First-principles data

| Crystal | Symmetry | Case | Functional | Calculated smallest direct gap [eV] |
|---|---|---|---|---|
| Zr5SSe9 | P3m1, No. 156 | -2% equibiaxial strain in (0001) | r2SCAN+D3(BJ) | 1.125 |